| formula | case | method | remark | result |
|---|---|---|---|---|
| gaseous Ge(SMe)4 | name: tetrakis(methanethiolato)germane | binary-encounter-Bethe (BEB) theory on G0W0 levels//ωB97X-D3(BJ) | not checked against measurements | total electron-impact ionization cross section at 70 eV 32.7 Å²; total electron-impact ionization cross section at 100 eV 30.7 Å²; total electron-impact ionization cross section at 200 eV 23.1 Å²; total electron-impact ionization cross section at 500 eV 13.0 Å²; total electron-impact ionization cross section at 1000 eV 7.73 Å² |
| amorphous ternary oxide containing gallium and zinc in a mole ratio of 1 to 2 | O atom (bonded to 1 Ga and 2 Zn; to 1 Ga and 3 Zn without the defect; 3.22 Å from the defect) at an O vacancy holding two H (charge +2; as one H on metal and a hydroxyl; the missing O was bonded to 4 Zn; nearest metals Zn at 1.8 Å, Zn at 1.9 Å, Zn at 2.1 Å, Zn at 2.4 Å and Zn at 3.4 Å) | r²SCAN | not checked against measurements; a learned potential made the glass; without the cell's charged background, about 0.2 eV higher per unit of positive charge; with the core hole its sign may differ | initial-state O 1s binding-energy shift (relative to its element's mean in the defect-free film) -0.09 eV; initial-state O 1s binding-energy shift (relative to the same atom without the defect) -0.20 eV |
| HfCp(NMe2)3 adsorbed on Si0.5Ge0.5(100), with OH on each dimer's Si and H on its Ge, on alternate sides of the row | coverage 0.82 × 10¹⁴ cm⁻², molecular state | r2SCAN+rVV10 | one random arrangement of the alloy | deformation energy of the surface 0.24 eV; deformation energy of the adsorbate 0.12 eV; interaction energy of the deformed adsorbate and surface -1.39 eV; nonlocal dispersion term of the adsorption energy -0.59 eV |
| cubic BN (F-43m) containing 1.3×10²¹ cm⁻³ substitutional Be on B sites (1.56% site fraction) | periodic neutral impurities, r2SCAN lattice of the undoped host, spin-orbit coupling neglected | LAK on r2SCAN geometries | the same calculation in HSE06 missed its lab check | calculated change in the band gap on doping (between the host-like band edges) -0.044 eV |
| RhClF5 + HCl → RhCl2F4 + HF (gas-phase protonolysis) | - | ωB97M-V//ωB97X-D3(BJ) | - | Eckart tunneling factor at the highest transition state (100 °C) 1; Eckart tunneling factor at the highest transition state (200 °C) 1; Eckart tunneling factor at the highest transition state (300 °C) 1; Eckart tunneling factor at the highest transition state (400 °C) 1 |
| H3O⁺-mediated Si–O bond hydrolysis in Si(OH)3–OSi(OH)3 (SiO2 cluster model) in aqueous solution | associative pathway, 6 additional explicit waters, etchant concentration 1 mol/L | LC-ωPBE-D3(BJ)/SMD//B3LYP-D4 | this method missed its lab check; a lower path may exist; probably too high, as the hydronium must stay beside the bond | Gibbs energy barrier at 25 °C (largest rise from the reactants or any minimum reached first) 77.9 kJ/mol; log10 of the Eyring rate per bond in s⁻¹ (25 °C, 1 mol/L of etchant) -0.9 |
| N GB diffusion, Σ13 (510)[001] symmetric tilt boundary in bcc Mo | - | GGA-PBEsol | the same calculation in r2SCAN missed its lab check | energy of the substitutional N above the most stable state of N there 1.12 eV; energy of the interstitial N above the most stable state of N there 0.00 eV |
| a (111) superlattice of perovskite BaTiO3 and BaSnO3 | 3 and 1 cation planes in turn, stress-free, space group C2, pseudocubic axes a ≤ b ≤ c | r2SCAN+rVV10 | not checked against measurements; functionals disagree on whether it's polar | mean polar displacement of Ti along a 0.000 Å; mean polar displacement of Ti along b 0.068 Å; mean polar displacement of Ti along c 0.068 Å |
| single zirconium atom on free-standing graphene with a V2(555-777) defect | as adsorbed | r2SCAN+rVV10 | this method missed its lab check | distance from the sheet's mid-plane 1.64 Å |
| ZrO2, tetragonal, S.G. P42/nmc, cation sites 12.5% La and 6.25% W | σ = 0, single SQS configuration, Zr26La4W2O64 | r2SCAN+rVV10 | this method missed its lab check; the tetragonal cell is distorted, and is tetragonal only on average; the cell is held, and may deform if free; functionals disagree widely | mean static permittivity (at fixed strain) 50.7; lowest principal static permittivity (at fixed strain) 25.1; middle principal static permittivity (at fixed strain) 47.6; highest principal static permittivity (at fixed strain) 79.3 |
| CH2NH2(ads) → CH2(ads) + NH2(ads) on Pt(111) | - | non-spin-polarized r2SCAN+rVV10//rev-vdW-DF2 in VASP | the same calculation in rev-vdW-DF2 missed its lab check; these minima needn't be the lowest | forward barrier from the local minimum just before the transition state 1.992 eV; reverse barrier from the local minimum just after the transition state 0.815 eV |
| CH2C(CH2)NH2 on Al-terminated NiAl(100) | - | r2SCAN+rVV10//rev-vdW-DF2 | the same calculation in rev-vdW-DF2 missed its lab check | formation energy (against CH4(g), NH3(g) and H2(g)) 1.63 eV |